Calculated properties

Task: estimate the revTPSS result for HfMnC [P6̄2m, no. 189].
Answer: calculated band gap E_g 0.00 eV

Q: What does PBEsol give for TaNbPt [P4/nmm, no. 129] (remark: without LO-TO splitting)?
A: The highest Γ-point phonon frequency is 252 cm^-1.

Task: estimate the PBEsol+DMFT result for FeP2S4 [C2/m].
Answer: largest long-lived d-shell local moment in the paramagnetic state 0.381 μ_B, maximum instantaneous local moment of a d shell 1.534 μ_B and quasiparticle mass enhancement 1/Z 1.351

Task: estimate the r2SCAN result for Ba₃SrGe₂O₈ [Amm2, no. 38] (+4.5% [100]/[010] shear strain).
Answer: conduction-band effective mass 0.43 m_0